First-principles data

According to hybrid DFT (HSE06), a (001) film of Fe3Co4 (about 10 Å thick ({100} on the underlying cubic axes), with Pd for the outermost Co) has a work function φ of 4.84 eV.

At the HSE12s level, the (110) surface plane of Ta8Sn intermetallic (space group I4/mmm, no. 139) (thickness t = 6.9 Å) shows a work function φ of 4.86 eV.

According to DFT (LDA), the (110) surface of MoRuAl (space group I4mm) (8.3 Å film) has a work function φ of 4.84 eV.

At the hybrid DFT (HSE06) level, a film, in (100) orientation, of PdRhLaSbAs (thickness ≈ 9 Å, indices referred to the ordered cell, Ni substituted for the outermost Rh) shows a work function φ of 4.11 eV.